First-principles data

Crystal; Space group; Functional; Calculated band gap [eV]
Cs3Fr3H2F4; C2/m, monoclinic; r²SCAN+SOC; 3.27